Computed values

DFT-LDA predicts that antifluorite potassium hexabromoiridate (111) (17.6-Å-thick slab) (remark: doubtful: it includes the strain energy of another functional's geometry) has a surface energy of 0.2 J/m². r2SCAN meta-GGA predicts that Mn_Sc (site 1 of 3) in hexagonal MgSc5 (P-6m2) (1 of 20 replaced) has a lattice constant a of 3.269 Å, a lattice constant c of 15.80 Å, a mean distance from the doped site to its 12 nearest neighbours of 3.210 Å and a change in volume per atom of -2.085 %. SCAN+rVV10 gives Er substituting for Bi in rhombohedral BiAlO3 (R3c) (1 in 8) a net spin moment of the cell of 3 μB and a largest spin moment on one atom of 3.036 μB. BEEF-vdW predicts that a neutral Mo vacancy in MgZnMo2N4 (P-3m1) (32-atom cell) (remark: doubtful: the moment doesn't fit the electron count, so bands are partly filled on this k-mesh) has a net spin moment of the cell of 0.735 μB and a largest spin moment on one atom of 0.163 μB. PET-OMAD-S (machine-learned potential) predicts that K2AuBr4 (P4/mmm) has a shear modulus (Hill average) of 7.97 GPa, a Young's modulus (Hill average) of 19.75 GPa, an elastic constant C11 of 28.51 GPa, an elastic constant C12 of 8.48 GPa, an elastic constant C13 of 4.49 GPa and an elastic constant C33 of 22.89 GPa. r2SCAN meta-GGA gives the (11-20) surface of In3Se (R-3m) (3.9 Å film) a surface energy of 0.4 J/m². HISS gives monoclinic LiPoO2Br (001) (P21/m) (7.2-Å-thick slab) an electron affinity of 3.8 eV. DFT-LDA predicts that neutral Vac_Ga (site 2 of 5) in monoclinic Ga5NPAs3 (Cm) (30-atom cell, chemical potentials of the pure elements) (remark: doubtful: it includes the strain energy of another functional's geometry) has a defect formation energy of 3.6 eV. DFT (PBEsol) predicts that MgGa2HfO6 (R3) has a volume of 11 Å³ per atom. HSE06 hybrid DFT predicts that orthorhombic SrCo5P2 (Immm) has a volume of 13 Å³ per atom. DFT-LDA gives monoclinic Pd8SbSe2 (110) (C2/m) (7.7-Å-thick slab) (remark: doubtful: it includes the strain energy of another functional's geometry) a surface energy of 1.5 J/m². HSE12s predicts that orthorhombic Cs2Cu2SSe (010) (Amm2) (5.4-Å-thick slab) (remark: doubtful: it includes the strain energy of another functional's geometry) has a surface energy of 0.2 J/m². r2SCAN meta-GGA predicts that tetragonal Zr3TiN4H4 (I4mm) has an energy of formation of -1.1 eV per atom. r2SCAN meta-GGA gives hexagonal ScPtSn (P-62m) an energy of formation of -1.1 eV per atom. DFT (PBEsol) gives monoclinic CdHg3Ge2Te8 (C2) a volume of 34 Å³ per atom. PET-OMAD-S (machine-learned potential) gives neutral Vac_Zr in cubic ZrAuCu4 (F-43m) (24-atom cell, chemical potentials of the pure elements) a defect formation energy of 3.4 eV.